Computed values

Formula & System & Theory & Bond length C-O (at the defect) [Å] \\
\hline
monoclinic hafnium dioxide & Ta_Hf–C_O, defect charge +2, O site with CN = 3, C1 point symmetry & PBEsol at r2SCAN's lattice & 1.430 \\